DFT results

PBE+D3(BJ) predicts that ordered Al0.5Ga0.5P (P-4m2) has an energy of mixing from AlP and GaP in the F-43m structure of 2.845 meV/atom.